First-principles data

| compound | symmetry | case | theory | remark | result |
|---|---|---|---|---|---|
| BiMgTaO6 | #102 | (110) surface plane | band alignment in G0W0 (on r2SCAN's bands) | - | quasiparticle ionisation energy (IE) from G_0W_0 8.89 eV; EA (G0W0) 5.95 eV |
| Ba2Ge5N8 | #31 | (010) surface plane, against: water | band alignment in G0W0 (on r2SCAN's bands) | about 1.1 eV more on a face of like energy | quasiparticle ionisation energy (IE) from G_0W_0 5.03 eV; EA (G0W0) 1.30 eV; G0W0 driving force for oxygen evolution at pH 7 -0.22 eV; G₀W₀ minimum band-edge margin for overall water splitting at neutral pH on the lowest-energy surface -0.22 eV |